| Crystal | Space group | Method | net spin moment [Bohr magnetons per atom] |
|---|---|---|---|
| Zr2O2SeS | P4mm | r²SCAN+rVV10 | 0.0 |